Computed values

MnPdTe6 (R-3) / r2SCAN+rVV10 / mean Bader charge on manganese atoms: 0.71 e / mean Bader charge on palladium atoms: -0.17 e / mean Bader charge on tellurium atoms: -0.09 e
CuIr2Rh9 (P4/mmm) / DFT (r2SCAN) / 400–700 nm absorption cross section per volume of a sphere in water in the small-particle limit: 6.9 μm²/μm³ / 700–1350 nm absorption cross section per volume of a sphere in water in the small-particle limit: 1.5 μm²/μm³